Simulation summary

A substitutional tellurium impurity at the iodine site (next to 2 In, 3 Rb and 1 Tl) in monoclinic Rb2TlInI4 (space group No. 10) (1 in 16) was studied in HSE06, where its cell length a equals 8.859 Å, its unit-cell parameter b equals 5.132 Å, its unit cell dimension c equals 8.874 Å, its average bond length at the dopant site (6 nearest neighbors) equals 3.517 Å and its ΔV/V (per-atom volumes) equals -1.087 %.
Within HSE06, the (100) surface of Ti2Ta2Zn (space group Fmmm) (3.5 Å film) (remark: doubtful: it includes the strain energy of another functional's geometry) is found to have a surface energy γ of 2.19 J/m².
Within r²SCAN, monoclinic TiTa2Nb2 (110) (space group No. 12) (4.3 Å film) is found to have a surface energy γ of 2.54 J/m².
Within r²SCAN, Pb substituting for Sn in Ag2HgSnSe4 (space group Pmn21) (1 in 4) is found to have a theoretical electronic gap between occupied and empty levels of 0.024 eV.
Within PET-OMAD-S (machine-learned potential), neutral indium on the gallium site (next to 4 N) in monoclinic In3Ga3N4As2 (space group No. 8) (36-atom cell, from the pure elements) is found to have a formation energy E_f of -0.01 eV.
Within PBEsol, tetragonal NiCu2Si (space group No. 119) is found to have a DOS within ~0.2 eV of E_F of 0.436 states/eV per atom, a mean magnitude of the group velocity on the Fermi surface of 6.562 10⁵ m/s, a VRH shear modulus G of 56.77 GPa, a Young's modulus E in the Hill approximation of 155.1 GPa, an elastic constant C11 of 236.2 GPa and an elastic constant C12 of 160.7 GPa.
Within MEAM (force field), monoclinic Mn2Fe (space group No. 12) is found to have a volume per atom of 12.2 Å³ per atom.
hexagonal MgSc6Sn (space group No. 187) was studied in r²SCAN, where its ΔH_f equals -0.24 eV per atom.
tetragonal CaMgSi2P4 (100) (space group No. 82) (15.8 Å film) was studied in LDA, where its IP equals 5.48 eV.
Within HISS+SOC, a 2D sheet of trigonal Ca2PbI6 (space group No. 162) (1 layer) is found to have a CBM depth below vacuum of 3.46 eV.
Y5Si3 (space group P63/mcm) was studied in HSE12s, where its DOS within ~0.4 eV of E_F equals 0.474 states/eV per atom.
Within PBEsol, orthorhombic Nb2RhAu2 (110) (space group No. 71) (9.3 Å film) is found to have a surface energy γ of 1.87 J/m².